According to DFT (PBEsol), alpha-quartz SiO2 has an electron effective mass m* of 0.50 m0. In experiments on SiO2 (amorphous), the electron mass is 0.5 m_e (film, tunnelling effective mass, thermally grown thin oxide, Fowler-Nordheim tunnelling). According to DFT (r2SCAN), ordered Ta0.5Nb0.5Sb (Imm2) has an E_f of -0.10 eV atom⁻¹. According to MEAM (force field), dhcp Pd ((0001) in-plane biaxial strain of +3%, no out-of-plane cell relaxation) has a ΔE vs. the undeformed cell of 31.92 meV atom⁻¹ and a mean biaxial stress (tension positive) of 10.47 GPa. At the GFN1-xTB (tight binding) level, NbWMo2S8 (Cm) (remark: doubtful: the average over energy may be far from the value at the Fermi level itself, and can even change the other way) shows a DOS within ~0.4 eV of EF of 0.362 states/eV per atom. According to AM05, CrPtAs (P-62m) has a net magnetization of 1.05 μB/atom. According to DFT (PBEsol), Pt3Pd5 (Cmm2) ((001) in-plane biaxial strain of +2%, no out-of-plane cell relaxation) (remark: doubtful) has a ΔE vs. the undeformed cell of 18.10 meV atom⁻¹. According to hybrid DFT (HSE06), BAlP2 (P-4m2) has a computed VBM–CBM gap of 1.48 eV. At the rev-vdW-DF2 level, BePbF4 (Pnma) (at a pressure of 0.5 GPa) shows an electron effective mass m* of 0.79 m0. According to DFT (PBE), Mn3Co (P4/mmm) ((001) in-plane biaxial strain of +1%) (remark: doubtful) has a volume per atom of 11.8 Å³ per atom. At the DFT (PBEsol) level, WSeO6 (Fm-3m) (remark: doubtful) shows an electron effective mass m* of 0.31 m0. At the DFT (PBEsol) level, Cu2TiO4 (Fd-3m) (at 10 GPa) shows a volume per atom of 9.9 Å³ per atom. According to DFT (PBEsol), In3AlN4 (P3m1) has a unit-cell parameter a of 3.424 angstrom, a lattice parameter c of 11.19 angstrom, a ρ of 6.249 g cm⁻³ and an average nearest-neighbour interatomic distance of 2.050 angstrom. According to DFT (r2SCAN), Sr2TiTaO6 (P4/mmm) has a volume per atom of 12.6 Å³ per atom. At the DFT (r2SCAN) level, Cu3Fe2VO6 (P-3m1) shows a net magnetization of 0.00 μB/atom. At the PET-OMAD-S+D3(BJ) (machine-learned potential) level, In2Ga5P7 (R3m) (+3% uniaxial strain parallel to [1-100]) shows a volume per atom of 21.3 Å³ per atom. According to DFT (PBE), Pt4Co2Ge3 (Amm2) has a DOS within ~0.2 eV of EF of 0.656 states/eV per atom, a spin polarization around the Fermi energy of -42.36 % and a largest atomic spin magnetic moment of 0.798 μB. According to CHGNet 0.3.0 (machine-learned potential), HfTi2Ta3N6 (Pmm2) (+0.75% uniaxial strain parallel to [001]) has a volume per atom of 10.6 Å³ per atom. According to DFT (PBE), a sheet of WTe2 (+1.6% biaxial strain in its plane) has a ΔE vs. the undeformed cell of 5.536 meV atom⁻¹ and a mean normal membrane stress (tension positive) of 1.577 N/m. At the DFT (LDA) level, Sn3S4Se2 (P-3m1) (P-3m1 order with 33% unlike pairs) (remark: doubtful: it includes the strain energy of another functional's geometry) shows an E_f of -0.49 eV atom⁻¹. At the DFT (r2SCAN) level, rutile MgF2 (same cell size and shape as CoF2) shows a second-order elastic constant C33 of 161.7 GPa, a second-order elastic constant C44 of 54.13 GPa, a Poisson's ratio νH in the Hill approximation of 0.234, a vL (polycrystal) of 7.010 km/s, a transverse elastic wave velocity in the polycrystal of 4.130 km/s and a Debye temperature from elastic wave velocities of 603.4 K. In experiments on unstrained MgF2 (P42/mnm), the C33 is 201 GPa (single crystal), the C44 is 55.2 GPa (single crystal, 298 K, ultrasonic pulse) and the Poisson's ratio is 0.27. In experiments on unstrained MgF2 (rutile, P42/mnm), the longitudinal speed of sound is 7.4 km/s (polycrystal) and the transverse speed of sound is 4.14 km/s (polycrystal). In experiments on unstrained MgF2 (tetragonal, P42/mnm), the Debye temperature is 535 K (single crystal). At the MACE-MPA-0 (machine-learned potential) level, Fe4Co3Mn (Cmmm) shows a volume per atom of 11.6 Å³ per atom. According to DFT (PBEsol), Cs2Pt3S2Se2 (Fmm2) (+1.5% uniaxial strain parallel to [100]) has a lowest Γ-point phonon frequency excluding acoustic modes (imaginary reported as negative) of 45.61 cm-1. According to DFT (PBEsol), marcasite-type RuP2 (Pnnm) (at 8 GPa) has a maximum distance from Ru to its first-shell neighbors of 2.342 angstrom and a relative volume variation of -3.553 %. According to DFT (PBE), Al6AsP2Sb3 (Cm) (under uniaxial strain of +1.6% in the [001] direction, other dimensions fixed) has an electron effective mass m* of 0.12 m0.